Simulation summary

Task: estimate the DFT (PBEsol) result for the band of the Si-O stretch of O bonded to Hf and Si (mixed with the Hf-O stretch of O bonded to Hf and Si; one mode per cell) at the reacting site before the step Hf-O-H* + GaMe3 → Hf-O-GaMe2* + CH4 (earlier: HfCl4 binds at O-H and loses Cl as HCl, then H2O replaces the grafted group's Cl with OH, releasing HCl (three times)) on α-cristobalite SiO2(101) with 4.9 single silanols per nm² (1.6 nm² cell) (remark: such values missed their lab check in r2SCAN+rVV10).
Answer: harmonic wavenumber 1036 cm^-1